Computed values

[r2SCAN] CsNpTaO₆ (cesium neptunium tantalum oxide) (space group Imma): nearest neighbours (Ta–O) = 1.95 Å, nearest neighbours (Np–O) = 2.04 Å, nearest neighbours (Cs–O) = 3.32 Å
[r2SCAN] Nb-Mn-Co compound Nb₃Mn₂Co₇ (space group R3̄m): nearest neighbours (Co–Co) = 2.34 Å, nearest neighbours (Mn–Co) = 2.45 Å, nearest neighbours (Nb–Co) = 2.75 Å, nearest neighbours (Nb–Mn) = 2.78 Å
[r2SCAN+rVV10] LaMg₂Sb₂ (lanthanum magnesium antimonide) (space group Cmcm): nearest neighbours (Mg–Sb) = 2.96 Å, nearest neighbours (Sb–Sb) = 3.11 Å, nearest neighbours (La–Sb) = 3.33 Å
[r2SCAN] La-Mg-Sn compound La₂MgSn (space group P4/mmm): nearest neighbours (La–Mg) = 3.44 Å, nearest neighbours (La–Sn) = 3.44 Å
[r2SCAN] Sc-Mg-Pd compound Sc₂MgPd₂ (space group P4/mbm): nearest neighbours (Sc–Pd) = 2.74 Å, nearest neighbours (Mg–Pd) = 2.92 Å
[r2SCAN+rVV10] Sr₅Sb₂O₂ (space group Ima2): nearest neighbours (Sr–O) = 2.38 Å, nearest neighbours (Sr–Sb) = 3.21 Å
[r2SCAN] Rh-Pd compound Rh₅Pd (space group P4/mmm): nearest neighbours (Rh–Rh) = 2.66 Å, nearest neighbours (Pd–Pd) = 2.70 Å
[r2SCAN+rVV10] Ni-Bi compound NiBi₃ (space group Im3̄): nearest neighbours (Ni–Bi) = 2.64 Å
[r2SCAN] Co-Ni-Ga compound CoNi₁₂Ga₃ (space group P4/mmm): nearest neighbours (Co–Ni) = 2.46 Å, nearest neighbours (Ni–Ni) = 2.46 Å, nearest neighbours (Ni–Ga) = 2.49 Å
[r2SCAN] Rh-Pd-Al compound Rh₄PdAl₅ (space group P4/mmm): nearest neighbours (Rh–Al) = 2.57 Å, nearest neighbours (Pd–Al) = 2.65 Å
[r2SCAN] Mo-Ni-Pd compound MoNi₄Pd₃ (space group I4/mmm): nearest neighbours (Mo–Ni) = 2.55 Å, nearest neighbours (Ni–Pd) = 2.55 Å
[r2SCAN] Y-Ir-Bi compound YIrBi (space group P6̄2m): nearest neighbours (Ir–Bi) = 2.82 Å, nearest neighbours (Y–Ir) = 3.03 Å
[r2SCAN] Ca-Mn-Ni compound Ca₂Mn₂Ni₁₅ (space group R3̄m): nearest neighbours (Ni–Ni) = 2.37 Å, nearest neighbours (Mn–Ni) = 2.51 Å, nearest neighbours (Ca–Ni) = 2.95 Å
[r2SCAN] Ag-Al compound Ag₅Al₂ (space group P1̄): nearest neighbours (Ag–Al) = 2.74 Å
[r2SCAN+rVV10] (HBr)₂(Se₂Br₂) (space group P1): nearest neighbours (H–Br) = 1.45 Å, nearest neighbours (Se–Se) = 2.30 Å, nearest neighbours (Se–Br) = 2.35 Å
[r2SCAN] Cs₃Cm(PO₄)₂ (space group P3̄m1): nearest neighbours (P–O) = 1.52 Å, nearest neighbours (Cm–O) = 2.34 Å, nearest neighbours (Cs–O) = 2.92 Å
[r2SCAN] Ti-Cr-Rh-Ga compound TiCrRhGa (space group F4̄3m): nearest neighbours (Cr–Ga) = 2.66 Å, nearest neighbours (Ti–Cr) = 2.66 Å, nearest neighbours (Ti–Rh) = 2.66 Å
[r2SCAN] Rb₂AsF₅ (space group Cmcm): nearest neighbours (As–F) = 1.79 Å, nearest neighbours (Rb–F) = 2.77 Å
[r2SCAN+U] Rb3PuCl6 (space group P21/c): nearest neighbours (Pu–Cl) = 2.72 Å, nearest neighbours (Rb–Cl) = 3.19 Å
[r2SCAN+U] CsMnPO3F3 (space group C2221): nearest neighbours (P–O) = 1.50 Å, nearest neighbours (P–F) = 1.56 Å, nearest neighbours (Mn–F) = 1.80 Å, nearest neighbours (Cs–O) = 3.03 Å, nearest neighbours (Cs–F) = 3.11 Å
[r2SCAN] Y-Pd-Al compound Y₃Pd₄Al₂ (space group C2/m): nearest neighbours (Pd–Al) = 2.54 Å, nearest neighbours (Y–Pd) = 2.81 Å
[r2SCAN] Sr₂GaGe₃ (strontium gallium germanide) (space group Cm): nearest neighbours (Ga–Ge) = 2.51 Å, nearest neighbours (Ge–Ge) = 2.54 Å, nearest neighbours (Sr–Ge) = 3.17 Å
[r2SCAN] MgNiGe₂ (magnesium nickel germanide) (space group Cmcm): nearest neighbours (Ni–Ge) = 2.46 Å, nearest neighbours (Mg–Ni) = 2.62 Å
[r2SCAN+rVV10] C₁₈H₁₄Cl₄CuN₄O₁₀ (space group P1̄): nearest neighbours (O–H) = 0.98 Å, nearest neighbours (N–H) = 1.03 Å, nearest neighbours (C–H) = 1.08 Å, nearest neighbours (C–O) = 1.24 Å, nearest neighbours (C–C) = 1.36 Å, nearest neighbours (C–Cl) = 1.73 Å
[r2SCAN+rVV10] C₉H₂₄Cl₂N₂O (space group P1̄): nearest neighbours (H–O) = 0.98 Å, nearest neighbours (H–N) = 1.04 Å, nearest neighbours (C–H) = 1.09 Å, nearest neighbours (H–Cl) = 2.03 Å
[r2SCAN] Cs₂SnP₄O₁₃ (space group P1̄): nearest neighbours (P–O) = 1.47 Å, nearest neighbours (Sn–O) = 2.03 Å, nearest neighbours (Cs–O) = 2.96 Å
[r2SCAN] Cu₈Si (copper silicide) (space group I4/mmm): nearest neighbours (Cu–Cu) = 2.49 Å, nearest neighbours (Cu–Si) = 2.50 Å
[r2SCAN] MoNi6Au (space group P4/mmm): nearest neighbours (Mo–Ni) = 2.50 Å, nearest neighbours (Ni–Ni) = 2.50 Å, nearest neighbours (Ni–Au) = 2.56 Å
[r2SCAN] Y2PtSi3 (space group Imm2): nearest neighbours (Pt–Si) = 2.33 Å, nearest neighbours (Si–Si) = 2.33 Å, nearest neighbours (Y–Si) = 3.07 Å
[r2SCAN] Pt₂InSb (platinum indium antimonide) (space group P6̄m2): nearest neighbours (Pt–Pt) = 2.73 Å, nearest neighbours (Pt–Sb) = 2.75 Å, nearest neighbours (Pt–In) = 2.76 Å
[r2SCAN] Sr-Ca-Al compound Sr₂CaAl (space group P4mm): nearest neighbours (Ca–Al) = 3.25 Å, nearest neighbours (Sr–Al) = 3.44 Å, nearest neighbours (Sr–Sr) = 3.90 Å
[r2SCAN] Mg-Ag-Zn compound MgAg₂Zn₂ (space group P4/mbm): nearest neighbours (Ag–Zn) = 2.61 Å, nearest neighbours (Mg–Ag) = 2.86 Å